Computed values

Hf3TiC4 [Pmmm], -2% biaxial strain in the (001) plane by GGA-PBEsol -> cell volume per atom 11.3 Å³ per atom
LaAlPAs [P3m1] by LDA -> cell volume per atom 27.5 Å³ per atom
Ga$_3$AsP$_2$O$_{12}$ [C2], biaxial ε$_∥$ = +0.8%, (100) plane by GGA-PBEsol -> static k value 6.1
ScInN$_2$ [R-3m], biaxial ε$_∥$ = -2.4%, (0001) plane by GGA-PBE -> elastic strain energy 19.83 meV per atom, average in-plane normal stress (+ tensile, − compressive) -10.98 GPa